## Ge<sub>5</sub>Si in P3m1, (0001) plane strained biaxially by +2%
DFT (PBEsol) results
strain-induced change in total energy: 9.069 meV atom⁻¹
⟨σ<sub>∥</sub>⟩ (tension positive): 3.082 GPa

## tetragonal PbTiO3 in P4mm, -0.75% uniaxial strain along [001]
SevenNet-0 (machine-learned potential) results
strain-induced change in total energy: 0.057 meV atom⁻¹
uniaxial stress (tension positive): -0.167 GPa